rev-vdW-DF2 run on Au8Ga2Sb (space group C2/m), (110) surface, 11.2 Å film (remark: doubtful: the cells may differ in a second way, such as a distortion that only some of them made, so their differences needn't come from the stated change) finished: vacuum work function = 4.89 eV
N12-SX run on PdZrWSe6 (palladium zirconium tungsten selenide), Sb_Se center (site 4 of 6) in a sheet, substituted fraction x = 1/18 (remark: doubtful) finished: vacuum work function = 5.40 eV
DFT-PBEsol run on SrPdNiAl5 (space group Imm2), (010) surface, 10.8 Å film finished: vacuum work function = 3.95 eV
r²SCAN+SOC run on V2Te3, Bi substituting for Te (site 1 of 3) in a sheet, 16.7% Bi (remark: doubtful) finished: vacuum work function = 4.53 eV
DFT-HSE06 run on tetragonal Cr-Ir-Zn compound CrIr2Zn(110) slab (space group P4/mmm), 3.8 Å slab finished: vacuum work function = 4.93 eV
vdW-DF-cx run on hexagonal ordered ZrSb0.5P0.5(11-20) slab (space group P6_3/mmc), 9.5 Å slab (remark: doubtful) finished: vacuum work function = 3.92 eV
DFT-PBEsol run on tetragonal Ru-Ir-Cu compound RuIrCu(101) slab (space group P4/nmm), 10.4 Å slab finished: vacuum work function = 4.81 eV
HSE12 run on Au-In compound Au2In, (101)-cut slab, ~9 Å thick, outermost In replaced by Cu (remark: doubtful: this k-mesh is coarse for a metal) finished: vacuum work function = 4.94 eV
DFT-r2SCAN run on tetragonal ScRu2P2 (scandium ruthenium phosphide) (space group I4/mmm), (100) facet, 7.9 Å slab finished: vacuum work function = 4.47 eV
DFT-r2SCAN run on hexagonal Y-Ir-Pd-Al compound Y3IrPd2Al3(10-10) slab (space group P-62m), 18.1 Å slab finished: vacuum work function = 2.97 eV
vdW-DF3-opt1 run on cubic Mg-Y-Hg-Tl compound MgYHgTl(110) slab (space group F-43m), 15.3 Å slab finished: vacuum work function = 4.01 eV
DFT-PBEsol run on Hf4InSn (space group P4/mcc), (101) surface, 6.5 Å film finished: vacuum work function = 3.88 eV
DFT-r2SCAN run on Ca3RhIn3Ge2 (calcium rhodium indium germanide), (10-10)-cut slab, thickness t ≈ 13 Å (ordered-cell indices), Ba substitution at the outermost Ca sites finished: vacuum work function = 2.10 eV
DFT-HSE06 run on rhombohedral ordered ScSe0.5S0.5(11-20) slab (space group R3m), 7.3 Å slab finished: vacuum work function = 3.20 eV
DFT-PBEsol run on MgAgSn (space group I4/mmm), (110) surface, 9.0 Å film finished: vacuum work function = 4.03 eV
DFT-PBEsol run on tetragonal ordered InP0.2As0.8(100) slab (space group I4/mmm), 6.0 Å slab finished: vacuum work function = 4.61 eV
N12 run on trigonal Zr-Ni-Au-Al compound ZrNiAuAl(10-10) slab (space group P-3m1), 3.7 Å slab finished: vacuum work function = 3.54 eV
DFT-HSE06 run on TaMoSi2C4 (space group P3m1), (11-20) surface, 4.7 Å film finished: vacuum work function = 4.79 eV
DFT-r2SCAN run on Fe3Al (space group P63/mmc), (10-11) surface, 9.0 Å film finished: vacuum work function = 4.08 eV
r²SCAN+SOC run on L12 YbIn3(111) slab, 5.3 Å slab finished: vacuum work function = 3.60 eV
DFT (LDA) run on CrAl (space group P4/nmm), (001) surface, 11.6 Å film finished: vacuum work function = 3.47 eV
DFT-HSE06 run on tetragonal ordered CoGe0.2Si0.8(110) slab (space group P4/m), 4.5 Å slab finished: vacuum work function = 4.52 eV
DFT-PBEsol run on Ir-Ni-Ga compound Ir6NiGa5, (001)-cut slab, roughly 13 Å in thickness, a {110} face of the cubic parent, outermost gallium substituted with cadmium finished: vacuum work function = 4.96 eV
DFT-PBEsol run on tetragonal Ca-Mg-Sc compound Ca4Mg5Sc(110) slab (space group P4/mmm), 5.4 Å slab finished: vacuum work function = 3.11 eV